DFT results

## uncovered (0001) face of ruthenium, surface Ru atom (bonded to 9 Ru, and to Si of the adsorbate; level with the adsorbate-free surface's top heavy atom) beside the adsorbed product of the step SiH3(NiPr2) → SiH3* + NiPr2*, coverage 0.99 per nm²
r²SCAN+rVV10 results
remark: the product may have lower forms
shortest Ru-Ru bond distance: 2.60 angstrom
maximum Ru–Ru bond length: 2.78 angstrom
surface–adsorbate Ru–Si bond length: 2.31 angstrom